crystal, symmetry, system, functional, shortest distance from Rh to the nearest Rh [Å], shortest distance from Rh to the nearest Ni [Å], shortest distance from Rh to the nearest Si [Å], shortest distance from Ni to the nearest Ni [Å], shortest distance from Ni to the nearest Si [Å], shortest distance from Si to the nearest Si [Å]
nickel monosilicide (NiSi), "Pnma, orthorhombic", "random substitution of nickel by rhodium, 6% of Ni sites, equivalent to 3.1 per 100 total lattice sites", DFT-PBEsol, 2.75, 2.65, 2.31, 2.62, 2.21, 2.60